Computed values

Formula  Symmetry  System  Method  Remark  e²qQ/h of ⁷³Ge [MHz]  Atomic spin population (Voronoi partitioning) [electrons]
rutile GeO2  P42/mnm  vacancy of Ge, charge -1, spin 1/2, about Cs symmetry, nucleus: Ge with 6 O at 1.73 to 2.03 Å, 2.86 Å from the atom with the most spin  DD-PBE0 on HSE06 geometries  the state is in doubt  49.8  -0.002